| Compound | Space group | Case | Method | Remark | Result | experimental value |
|---|---|---|---|---|---|---|
| BaMgF4 | Cmc21 | neutral Ba vacancy, Ba-rich | r²SCAN | - | formation energy 15.04 eV | - |
| chalcopyrite ZnSnP$_2$ | I$\bar{4}$2d | Vac$_{\mathrm{Zn}}$ defect | r²SCAN with HSE06 band edges | further charges may be stable | transition level above valence band (+2/+1) 0.21 eV; transition level below conduction band (+2/+1) 1.46 eV; transition level above valence band (+1/0) 0.52 eV; transition level below conduction band (+1/0) 1.15 eV; transition level above valence band (0/-2) 0.67 eV; transition level below conduction band (0/-2) 1.01 eV | - |
| BiSnSbO6 | P312 | Al on Sn's site | HSE06 | further charges may be stable | transition level above valence band (0/-1) 0.02 eV; transition level below conduction band (0/-1) 3.43 eV | - |
| ThTe$_2$Br$_2$ | C2/m | - | r²SCAN+rVV10 | - | energy above hull 14 meV/atom; cohesive energy 4.30 eV/atom; density 6.09 g/cm³; formation energy with spin-orbit coupling -1.427 eV/atom | - |
| Hf7ZrO16 | P-1 | (11-3) surface, ending in 4 O over 4 O and 4 O, from the bulk band edges | r²SCAN | - | ionization energy 7.20 eV | - |
| La$_2$Zr$_2$O$_7$ | Fd$\bar{3}$m | Nb$_{\mathrm{Zr}}$ defect | HSE06 | - | transition level above valence band (-2/-3) 5.05 eV; transition level below conduction band (-2/-3) 0.56 eV | - |
| AgCd$_2$AlO$_4$ | I$\bar{4}$2m | Cd$_{\mathrm{Ag}}$ defect | HSE06 | - | transition level above valence band (+1/0) 1.34 eV; transition level below conduction band (+1/0) 0.02 eV | - |
| gamma-TeO$_2$ | - | Fe$_{\mathrm{Te}}$ defect | DD-RSH-CAM | - | transition level above valence band (+1/0) 0.07 eV; transition level below conduction band (+1/0) 5.10 eV; transition level above valence band (0/-1) 0.26 eV; transition level below conduction band (0/-1) 4.91 eV; transition level above valence band (-1/-2) 3.74 eV; transition level below conduction band (-1/-2) 1.44 eV | - |
| SrP15 | P-1 | (1-10) surface, ending in P over 2 P (out of 5 P), 2 P, P, 3 P (out of 5 P) and 3 P | r²SCAN+rVV10 | - | outer atoms move out from slab middle (P) 0.17 Å | - |
| 2H-AlN (10$\bar{1}$0) | - | AlN termination above AlN, from the bulk band edges | HSE06 | - | ionization energy 6.67 eV | AlN (P63mc): ionisation energy 9.5 eV (air-exposed epitaxial film, unchanged after sputter and anneal, synchrotron ARUPS) |
| Sr$_4$AlTaO$_8$ (010) | Cmmm | Sr$_2$O$_2$ termination above AlTaO$_4$ | r²SCAN | - | outer atoms move out from slab middle (Sr) -0.02 Å; outer atoms move out from slab middle (O) -0.02 Å | - |
| kotoite (Mg$_3$(BO$_3$)$_2$) | - | B$_{\mathrm{i}}$ defect | r²SCAN with HSE06 band edges | further charges may be stable | unpaired electrons (charge +3) 0.00; unpaired electrons (charge 0) 1; unpaired electrons (charge -1) 0.00; unpaired electrons (charge -2) 1; unpaired electrons (charge -3) 0.00 | - |